First-principles data

Ta-doped Σ7 (321)[$\bar{1}$11] symmetric tilt grain boundary in fcc Rh, replacing Rh at the most open boundary site, coverage of one solute atom per 0.81 nm²; r2SCAN (remark: this method missed its lab check); solute segregation energy, referenced to a substitutional site in bulk Rh (negative values favour segregation) 0.03 eV